2H-WS₂ in P6₃/mmc, neutral S vacancy defect (Vac_S), supercell of 24 atoms, under tungsten-rich conditions | PET-OMAD-S+D3(BJ) (machine-learned potential) | ΔEf: 2.2 eV
MnSb in P6₃/mmc, (10-10) slab, slab thickness = 13.8 Å | DFT-PBEsol | magnetic moment: 1.6 μ_B/atom
delafossite AgNiO₂ in R-3m, neutral antisite Ag on the Ni sublattice (Ag_Ni), 28-atom supercell, elemental reference states | DFT-PBE | ΔEf: 2.8 eV
beta-GaS in P63/mmc, sheet, 2 layers | vdW-DF2 | effective mass of electrons: 0.18 mₑ
Si₃C in R-3m, B substituting for C (B_C), site fraction 1/8 | DFT-PBEsol | density of states N(E) averaged over approximately EF ± 0.4 eV: 0.175 states/eV per atom
RuCoNiAl in F-43m, neutral Al vacancy defect (Vac_Al), 32-atom supercell | DFT-PBEsol | mean outward relaxation of the nearest neighbours around the defect: -0.223 angstrom | greatest distance moved by any host atom: 0.340 angstrom
ZrNF in F-43m, (110) surface, 3.6 Å film | DFT-HSE06 | calculated energy gap: 4.8 eV
ordered Sc₀.₅In₀.₅N, slab cut parallel to the (110) plane, around 9 Å thick, {100} surface in the parent cubic setting, substitutional Y on the outermost Sc sites | DFT-r2SCAN | E_vac − E_CBM: 3.1 eV